First-principles data

When copper on the aluminum site in zinc-blende AlAs (q = -2) is calculated with HSE, the distance from Cu to As (the 4 nearest As) is 2.40 Å and the stretching force constant between Cu and As (the 4 nearest As) is 3.7 eV/Å².